Computed values

We ran PET-MAD-S 1.6 (machine-learned potential) on ZnPd5 (P-62m, #189) and found that its energy of formation is -0.23 eV/atom.

We ran DD-RSH-CAM on a neutral Pb vacancy (next to 1 As and 5 I) in Pb4AsI5 (P-1) (30-atom cell) (remark: doubtful) and found that its net spin moment of the cell is 0.000 μB.

When the (10-10) surface of CoAl6Ge2 (P-62m) (17.2 Å film) is calculated with SOGGA, the density of states within about 0.2 eV of the Fermi level is 0.305 states/eV per atom.

We ran MS-B86bl on Hf6C3N2O(1 0 0) surface (C2/m, #12) (20.5 Å thick film) and found that its density of states within about 0.2 eV of the Fermi level is 0.244 states/eV per atom.